Compound  System  Theory  Remark  Result
cyclo[C(CH2CH3)(O)CCCHCH] adsorbed on Rh(211)  -  RPBE//rev-vdW-DF2  the same calculation in rev-vdW-DF2 missed its lab check  E_f [CH₄(g)/H₂O(g)/H₂(g) reference] 9.62 eV
substitutional Cl at the O site in amorphous InGaZnO₄ quenched at 3 K/ps  at an O site originally bonded to Zn at 2.02 Å, In at 2.07 Å, Zn at 2.10 Å, In at 2.12 Å, Fermi level at the conduction band minimum, against ½Cl2 and ½O2  HISS  a learned potential made the glass; not checked against measurements; one site in one model; includes a lasting rearrangement of the glass  formation energy of the defect in the +1 charge state 2.08 eV